Mn₀.₇₅Fe₀.₂₅B₄ (Pnnm), random substitutional alloy
functional: DFT-r2SCAN
ΔE_f: -0.20 eV atom⁻¹

Zr₅Ag₀.₂₁₄Al₀.₇₈₆Sb₃ (P6₃/mcm), random substitutional alloy
functional: DFT-r2SCAN
ΔE_f: -0.78 eV atom⁻¹